At the PBEsol on r2SCAN+rVV10 geometries level, a Pca2_1 Hf0.5Zr0.5O2 (011) slab in vacuum (8 cation layers) (spontaneous polarization along c, Hf and Zr on alternating atomic planes, 1 × 2 lateral cell, positive face gains and negative face loses 1 O²⁻ per 75 Å²) (remark: not checked against measurements) shows a surface energy (mean of both faces) of 1.54 J/m2, an excess energy over the monoclinic bulk crystal (space group P21/c) of 506.2 meV per cation, an energy of the parent bulk crystal relative to the bulk monoclinic (P21/c) phase of 55.2 meV per cation and a vacuum level (VL) offset of the +P face with respect to the −P face of -0.16 eV. At the r2SCAN+rVV10 level, initially bare amorphous InGaZnO4, after replacing 7.7 O per nm² by 2 F each (1.16 nm² cell) (remark: a rebuilt layer, which a real surface needn't reach; one patch of a glass that a learned potential made) shows a back bonds broken per computational cell of 1. According to r2SCAN+rVV10//rev-vdW-DF2, the dissociation of adsorbed Ni(CH2CHCH2) into adsorbed Ni and adsorbed CH2CHCH2 on the Si-terminated NiSi2(111) surface (remark: the same calculation in rev-vdW-DF2 missed its lab check; the saddle is mainly another motion than the bond's breaking) has a reaction barrier measured from the adsorbed reactant of 0.98 eV. At the PBEsol ΔSCF on HSE06 geometries level, a Si atom (bonded to 3 O at 1.60 to 1.62 Å and 1 Cl at 2.03 Å; bonded to the added Cl; 3.2 Å into the amorphous SiO2 from the interface) at a Si dangling bond (backed by three O) with added Cl (charge 0; 2.9 Å into the amorphous SiO2 from the interface) in a stack of SiO2-covered Si(001) (remark: atoms' shifts narrowly missed their lab check; one small model of the interface; the frozen core made Si's shifts 12% too large in test molecules) shows a Si 2p core-level shift relative to the same atom in the defect-free structure of 0.79 eV, a Si 2p initial-state shift referenced to the same atom without the defect of 0.95 eV and a screening part of the defect-induced Si 2p core-level shift (same atom, with vs. without the defect) of -0.16 eV. At the r2SCAN meta-GGA level, one nitrogen atom introduced into the amorphous TaN structure (in one cell, at the most stable site, with nearby atoms Ta 2.05, Ta 2.07, Ta 2.16, Ta 2.22, Ta 2.34 Å away, without zero-point energy) (remark: not checked against measurements; the glass itself settled at a site, which makes this unsure; a most stable site has a host atom moved to another place, and a lower one may have been missed; a learned potential made the glass) shows a lowest site solution energy per atom referenced to gaseous N2 of -1.78 eV. At the r2SCAN on HSE06 geometries level, the point defect Fe_{Hf} in monoclinic hafnium oxide [No. 14] (charge +1, spin 5/2, about C1 symmetry, nucleus: O with 1 Fe at 1.98 Å and 3 Hf at 2.18 to 2.46 Å, 1.98 Å from the atom with the most spin) shows a ¹⁷O quadrupole coupling constant of -3.92 MHz and a site spin magnetisation (Voronoi-cell integration) of 0.041 electrons. At the RPBE on r2SCAN+rVV10 geometries level, a single Bi adatom on suspended graphene with a tetravacancy made by removing one C atom and its three neighbours, each of its 6 edge atoms terminated by one H (remark: the same calculation in r2SCAN+rVV10 missed its lab check; may not be converged) shows a maximum binding energy over all sites, relative to the free atom (positive = bound) of 0.11 eV, a saddle-point energy for permeation relative to the free atom of 1.44 eV, an energy at the most stable site relative to an adatom on the pristine sheet of -0.23 eV and an energy change from an adatom on the pristine sheet to the transition state for crossing the sheet of 1.32 eV. At the ωB97X-D3(BJ) level, gaseous Si(OtBu) (name: (tert-butoxo)silicon) shows a Hirshfeld atomic charge of Si of 0.11 e, a total Hirshfeld charge of the OC(CH₃)₃ fragment of -0.11 e, a Hirshfeld spin density on Si of 0.86 and a spin population on t-BuO (Hirshfeld) of 0.13. At the HSE06 on r2SCAN geometries level, an O atom (bonded to 4 Zn at 1.91 to 2.21 Å) in amorphous InGaZnO_x (In/Ga/Zn molar ratio 1/3/6) (undefected host, quenched structure no. 1) (remark: such values missed their lab check; a learned potential made the glass) shows a ¹⁷O quadrupole coupling constant (C_Q) of 3.27 MHz. At the r2SCAN + T-matrix level, the point defect P_{i} in 4H-silicon carbide (4H polytype, charge state +1) (remark: not checked against measurements; the defect's scattering is probably a little low; a weak resonance can come from the cell's size) shows a ν_res for phonon scattering of 5.0 THz. At the PBE0-D3(BJ) on r2SCAN+rVV10 geometries level, one H2 molecule in methylated silica glass (SiCOH) with equal numbers of methyl groups and Si atoms (simulation cell Si22C22O33H66) (site of lowest insertion energy in one supercell, nearest atom of the unperturbed glass 2.39 Å from its center, tightest contact H–H 2.47 Å) (remark: not checked against measurements; the glass is a bond-switching model) shows an E_sol (vs. free gas, < 0 if bound) of -0.13 eV. At the r2SCAN meta-GGA level, an O atom (bonded to 1 In and 2 Zn; 2.26 Å from the defect) at interstitial H (charge -1; as a hydroxyl; nearest metals In at 2.6 Å, In at 2.7 Å, In at 2.7 Å, Zn at 2.9 Å and Zn at 3.1 Å) in amorphous oxide of In and Zn in the atomic ratio 1:1 (remark: such values missed their lab check; a learned potential made the glass; metals trap two of the electrons, and in HSE06 such forms are almost never as stable as charge +1; includes a lasting rearrangement of the glass) shows a ¹⁷O quadrupole coupling constant (C_Q) of -3.20 MHz and an EFG asymmetry parameter η of 0.67.